First-principles data

At the DFT-HSE06 level, LiMg$_4$SbTe$_3$ in R3m shows a calculated minimum direct band gap of 2.54 eV and a calculated band gap including spin-orbit coupling of 2.32 eV.
At the r2SCAN+U level, KNiVO$_4$ in R$\bar{3}$ shows a calculated minimum direct band gap of 3.10 eV.